[rev-vdW-DF2] CHC* + O* → C2* + OH* step on the (100) surface of Ir (remark: this method missed its lab check): activation energy relative to the separately adsorbed reactants = 1.20 eV
[HSE06 on r²SCAN geometries] non-crystalline In-Zn oxide of metal composition In:Zn = 1:2, O atom (bonded to 2 In and 3 Zn; 2.53 Å from the defect) at interstitial H (charge -1; as H on metal; nearest metals Zn at 1.6 Å, In at 1.9 Å, Zn at 2.1 Å, Zn at 2.6 Å and Zn at 3.2 Å) (remark: such values missed their lab check; a learned potential made the glass; usually not the lowest form at this charge): ¹⁷O quadrupolar coupling constant C_Q = 1.28 MHz
[DD-PBE0 on HSE06 geometries] Si, Sb_Si–Se_Si, charge 0, spin 1/2, about C3v symmetry, nucleus: Se with 3 Si at 2.42 Å, part of the defect, 2.42 Å from the atom with the most spin (remark: probably depends on the cell's size; the isotropic part lacks core polarization): selenium-77 isotropic hfcc = 703 MHz, axial part b of the ⁷⁷Se hyperfine interaction (A∥ = a_iso + 2b) = 15.5 MHz
[r²SCAN with half a core hole] amorphous In-Ga oxide (In:Ga = 3:1), O atom (neighbours Ga at 1.81 Å (which has 4 O), Ga at 1.87 Å (5 O), In at 2.20 Å (6 O)), defect-free, quenched sample 5, 1 eV broadening, energy scale calibrated to ZnO's measured peak (remark: not checked against measurements; a learned potential made the glass): absolute height of the 1st of 3 peaks in the oxygen K-edge absorption spectrum = 1.10 Mb, O K-edge absorption cross section at the 2nd of 3 peaks = 0.85 Mb, O K-edge absorption cross section at the 3rd of 3 peaks = 0.98 Mb